When Al_i in amorphous Na2Si2O5 (midgap Fermi level) is calculated with r2SCAN (remark: not checked against measurements; a learned potential made the glass), the lowest-energy charge state is 3 e.